| Formula | Case | Method | Remark | Lowest temperature of the ALD window (scanned from 50 to 400 °C) [°C] |
|---|---|---|---|---|
| thermal ALD of Ru on Ru(10-11) using Ru(chd)(CO)3 and H2O | doses: 10 Pa for 2 s then 100 Pa for 10 s, with 5 s purges, chd: 1,3-cyclohexadiene | a mean-field microkinetic model on rev-vdW-DF2 (worse than guessing on published processes) | this model missed its lab check; the precursor already loosens a ligand as it lands; the model has no sink for the precursor's carbon, so any that stays limits growth; rests on which adsorbates are assumed to crowd each other; the precursor may go on decomposing, so the real window may end far lower; by-products leave only because the model's crowding weakens their binding | 50 |